Computed values

Crystal & Case & Functional & Remark & O K-edge absorption threshold (taken at a cross-section of 0.25 Mb) [eV] & Spectral centroid E$_{c}$ of the oxygen K-edge absorption in the range 528 to 548 eV [eV] & Photon energy of the 1st of 2 absorption maxima at the oxygen K edge [eV] & O K-edge photoabsorption peak location (no. 2 of 2) [eV] \\
\hline
amorphous InGaZnO4 of low density (5.53 g/cm³) & O atom (neighbours Zn at 1.87 Å (which has 4 O), In at 2.06 Å (5 O), In at 2.13 Å (6 O)), defect-free, quenched sample 2, 1 eV broadening, energy scale calibrated to ZnO's measured peak & r2SCAN with a full core hole & such values missed their lab check; a learned potential made the glass & 531.63 & 538.26 & 533.1 & 537.4 \\